{"compound": "LaAg5", "space_group": "F-43m", "system": "neutral N interstitial, 24-atom cell, La-rich", "method": "LDA", "remark": "doubtful: it includes the strain energy of another functional's geometry", "energy of formation [eV]": 0.26}